crystal; space group; system; theory; theoretical E_g [eV]
orthorhombic GeHfMo; Pnma; -1% biaxial strain in the (010) plane; HISS; 0.00